Calculated properties

r2SCAN predicts that CuGaIrZn (space group I-4m2) has an energy of formation of -0.3 eV per atom.
r2SCAN+rVV10 predicts that La4S2SeSn (space group P2/m) has a plasma frequency of 2.88 eV, a rms Fermi velocity of 4.71 ×10⁵ m/s, a resistivity times mean free path of 29.4 ×10⁻¹⁶ Ω m², a lowest plasma frequency of 2.53 eV, a highest plasma frequency of 3.18 eV and a resistivity times mean free path along best axis of 24.0 ×10⁻¹⁶ Ω m².
r2SCAN+U gives Cs2Cu2O19Si8 (space group P21/m) a net moment of 0.0 μB per atom.
r2SCAN predicts that Al2BaMgZn (space group Imm2) has a mean Bader basin volume (Ba) of 27.8 Å³, a mean Bader basin volume (Mg) of 8.8 Å³, a mean Bader basin volume (Zn) of 30.0 Å³ and a mean Bader basin volume (Al) of 28.0 Å³.
r2SCAN+rVV10 predicts that CuS3I (space group P1) has an electron mass within layers of 0.69 m_e, an electron density of states mass of 1.6 m_e, an effective density of conduction states at 300 K of 5e+19 per cm³, a distance to the next conduction band of 0.72 eV, a hole mass of 1.3 m_e and a hole mass within layers of 1.2 m_e.
r2SCAN+rVV10 predicts that AgCuGeHgTe4 (space group I-4) has a bulk over shear modulus of 2.90, a longitudinal sound speed of 3.33 km/s, a transverse sound speed of 1.62 km/s, a mean sound speed of 1.82 km/s, a Debye temperature of 175 K and a minimum lattice thermal conductivity of 0.38 W/(m K).
r2SCAN+SOC predicts that K2MoOS3 (space group Pnma) has a valence spin splitting of 0.00 meV, a valence spin splitting coefficient α of 0.00 eV Å, a conduction spin splitting of 0.00 meV and a conduction spin splitting coefficient α of 0.00 eV Å.
r2SCAN gives Zr5Bi (space group Cmmm) a nearest neighbours (Zr–Bi) of 3.11 Å and a nearest neighbours (Zr–Zr) of 3.11 Å.